Simulation summary

monoclinic GdYH2O4 [Pm] / MACE-MPA-0 (machine-learned potential) / bulk modulus B_0 112 GPa
trigonal ordered Si0.0625Ge0.9375 [P3m1], +2% biaxial strain in the (0001) plane, other dimensions held / GFN1-xTB (tight binding) / E_strained − E_unstrained 9.459 meV atom⁻¹ / average of the two in-plane principal stresses (tension taken as positive) 2.954 GPa